With HSEsol, we obtain for CsPb2F5 (I4/mmm, #139) a calculated energy gap of 4.8 eV.

Calculations on Y2Pt2Sn (P4/mbm, #127) with N12 (remark: doubtful: it includes the strain energy of another functional's geometry) yield a formation energy from the elements of -1.1 eV atom⁻¹.

With HSE06 hybrid DFT, we obtain for the KInSbH (11-20) surface (R3m, #160) (13.6 Å film) a calculated energy gap of 1.7 eV.

Calculations on Nb2TiC3 (C2/m, #12) with SCAN+rVV10 yield an electronic density of states near the Fermi level (within about 0.4 eV) of 0.319 states/eV per atom.

Calculations on the neutral V_In defect in Pt3In (P6_3/mmc, #194) (24-atom cell) with r2SCAN meta-GGA yield an electronic density of states near the Fermi level (within about 0.4 eV) of 0.830 states/eV per atom.

Calculations on the neutral Co_Ta defect in Ti2Ta2Co (I4/mmm, #139) (25-atom cell) with r2SCAN meta-GGA (remark: doubtful: the average over energy may be far from the value at the Fermi level itself, and can even change the other way) yield an electronic density of states near the Fermi level (within about 0.4 eV) of 0.906 states/eV per atom.

With r2SCAN+rVV10, we obtain for a neutral Sn interstitial in YInSnBr6 (P312) (27-atom cell) a calculated width of the largest electronic gap close to EF of 1.594 eV and a calculated HOMO-LUMO gap of 1.594 eV.

With r2SCAN meta-GGA, we obtain for the Co2Pd3Ni4 (001) surface (C2/m, #12) (16.5 Å film) a magnetization M of 0.9 μB per atom.